Simulation summary

r²SCAN+D3 predicts that T′-neodymium cuprate (remark: in its own antiferromagnetic order; 4f moments left out) has a net moment of 0.00 μB per atom.